DFT results

- AgCoF6 (P-1, No. 2): r2SCAN+rVV10 largest atomic moment 2.86 μB, magnetisation 0.00 T, lead of parallel spins over the best other order -6 meV per magnetic atom
- CsNaThF6 (P-3, No. 147): DFT-r2SCAN shear modulus 15.7 GPa, Young's modulus 42 GPa